| crystal | symmetry | case | theory | result |
|---|---|---|---|---|
| Li12Ag12Cu10Se3I32 | P3 | - | r2SCAN+rVV10 | atomic volume 31.0 Å3/atom |
| MgAgAs-type ErPdSb | - | - | DFT (r2SCAN) | bulk modulus 101 GPa |
| neodymium iron garnet (Nd3Fe5O12) | - | - | r2SCAN+U | G-modulus 74 GPa; elastic modulus (E) 192 GPa |
| W3IrC2 | P-6m2 | rich: C | DFT (r2SCAN) | surface energy of the easiest face's energetically favored termination at the upper limit of the C chemical potential 2.45 J m-2; work function Φ for the most stable facet and termination at the C-rich limit 4.40 eV |
| iron(II) aluminate | Pm | neutral vacant iron site, Fe-rich limit | r2SCAN+U | formation energy E_f 1.29 eV |
| KGa2TiSbO8 | P42/m | - | DFT (r2SCAN) | atomic volume 11.8 Å3/atom |
| Fe4N3 | I4/mmm | - | DFT (r2SCAN) | E_form 0.02 eV/atom |
| AgIrO3 | F-43m | (110) surface, slab: large | DFT (r2SCAN) | DFT-r2SCAN H2O adsorption energy -0.99 eV; DFT-r2SCAN NH3 adsorption energy -1.63 eV; adsorption energy of H2O relative to that of NH3 at the r²SCAN level 0.64 eV |